1. tetragonal MgBeSi2As4 (I-4), -2% biaxial strain parallel to (001): DFT-PBEsol (remark: doubtful) mean electron mass 0.32 electron masses